Simulation summary

## Sc3BN4 (I4/mmm)
rVV10 results
DOS near E_F (about ±0.2 eV): 0.030 states/eV per atom

## rhombohedral RuNi (R-3m)
BLYP results
DOS near E_F (about ±0.2 eV): 1.333 states/eV per atom
mean magnitude of the group velocity on the Fermi surface: 3.720 10⁵ m/s

## ZrTa3Si4 (Pm), +5.4% shear strain between [001] and [010]
PBE results
DOS near E_F (about ±0.2 eV): 0.465 states/eV per atom

## monoclinic Pt7Ni (P2/m), +1% biaxial strain in the (001) plane
PBEsol results
DOS near E_F (about ±0.2 eV): 1.718 states/eV per atom
spin polarisation of the electronic states near the Fermi level: -19.54 %
highest spin magnetic moment among all atomic sites: 0.762 Bohr magnetons
strain energy per atom: 3.563 meV per atom
direction-averaged in-plane stress σ_ip (positive for tension): 3.824 GPa

## tetragonal Mg2GeZnS4 (P4mm), +3% shear strain between [100] and [001]
r²SCAN results
remark: doubtful: the cells may differ in a second way, such as a distortion that only some of them made, so their differences needn't come from the stated change
DOS near E_F (about ±0.2 eV): 0.026 states/eV per atom
strain energy per atom: 0.471 meV per atom

## KRbCo2O3 (R-3m)
PBEsol results
remark: not the ground state
DOS near E_F (about ±0.2 eV): 0.493 states/eV per atom
spin polarisation of the electronic states near the Fermi level: -22.48 %
highest spin magnetic moment among all atomic sites: 1.128 Bohr magnetons

## HfZrSe2Te2 (P2/m)
r2SCAN+D3(BJ) results
DOS near E_F (about ±0.2 eV): 0.082 states/eV per atom

## orthorhombic Ta2AsP (Imm2), +1% uniaxial strain along [010], other dimensions held
r2SCAN+rVV10 results
DOS near E_F (about ±0.2 eV): 0.131 states/eV per atom

## orthorhombic FeCoB2 (Amm2)
WC results
DOS near E_F (about ±0.2 eV): 0.635 states/eV per atom
mean magnitude of the group velocity on the Fermi surface: 2.051 10⁵ m/s
spin polarisation of the electronic states near the Fermi level: -31.69 %
highest spin magnetic moment among all atomic sites: 0.945 Bohr magnetons

## B11 TiAg, +1.5% biaxial strain in the (001) plane
r²SCAN results
DOS near E_F (about ±0.2 eV): 0.391 states/eV per atom

## tetragonal RuIr (P4/mmm)
PBE results
DOS near E_F (about ±0.2 eV): 0.948 states/eV per atom
mean magnitude of the group velocity on the Fermi surface: 6.701 10⁵ m/s

## fluorite-type IrO2
PBEsol results
DOS near E_F (about ±0.2 eV): 0.458 states/eV per atom
mean magnitude of the group velocity on the Fermi surface: 4.670 10⁵ m/s

## Au3PdSn4 (P2/m), +2% uniaxial strain along [100]
WC results
DOS near E_F (about ±0.2 eV): 0.338 states/eV per atom

## monoclinic MoSn2Se6 (C2/m)
LDA results
remark: not the ground state
DOS near E_F (about ±0.2 eV): 0.635 states/eV per atom
highest spin magnetic moment among all atomic sites: 0.000 Bohr magnetons

## trigonal Cs2BaZrS4 (P-3m1), at 2 GPa
TPSS results
DOS near E_F (about ±0.2 eV): 0.859 states/eV per atom

## tetragonal LaRhGe3 (I4mm)
PBE+SOC results
DOS near E_F (about ±0.2 eV): 0.327 states/eV per atom

## hexagonal SnSbF (P-6m2)
PBEsol results
DOS near E_F (about ±0.2 eV): 0.470 states/eV per atom
mean magnitude of the group velocity on the Fermi surface: 7.046 10⁵ m/s

## orthorhombic TaTi3Si2Ge2 (Pmmm), +4.5% uniaxial strain along [010]
PBE results
DOS near E_F (about ±0.2 eV): 0.631 states/eV per atom
strain energy per atom: 11.74 meV per atom
uniaxial stress (tension positive): 5.500 GPa

## tetragonal TiNiSi2 (P4/mmm)
TPSS results
DOS near E_F (about ±0.2 eV): 0.460 states/eV per atom

## orthorhombic TaMo (Cmmm)
rVV10 results
DOS near E_F (about ±0.2 eV): 0.757 states/eV per atom
mean magnitude of the group velocity on the Fermi surface: 6.268 10⁵ m/s

## tetragonal Na2BaNBr (P4/mmm)
PBE+D3(BJ) results
DOS near E_F (about ±0.2 eV): 0.313 states/eV per atom

## orthorhombic La2PdSi6 (Amm2)
r²SCAN results
DOS near E_F (about ±0.2 eV): 0.328 states/eV per atom

## hexagonal W3Mo2N5 (P-6m2), +1.6% uniaxial strain along [11-20]
PBEsol results
DOS near E_F (about ±0.2 eV): 0.561 states/eV per atom
strain energy per atom: 4.099 meV per atom
uniaxial stress (tension positive): 8.046 GPa

## ZrNbN2 (P4/mmm), +2.4% biaxial strain in the (001) plane
PBE results
DOS near E_F (about ±0.2 eV): 0.481 states/eV per atom
direction-averaged in-plane stress σ_ip (positive for tension): 12.96 GPa